At the r2SCAN+rVV10 level, a free-standing ZrO₂ slab (parent phase: monoclinic P21/c, orientation: (1̄11), cation layers: 6) (bare film, 1 Zr replaced by Nb and 1 O replaced by N per 44 Å², dopants one cation layer below the surface) (remark: not checked against measurements) shows a solution energy (taking up monoclinic NbON and giving off monoclinic ZrO2) of 0.408 eV per Nb and a change on doping in the vacuum-level step (face near the dopants minus far face) of 0.13 eV.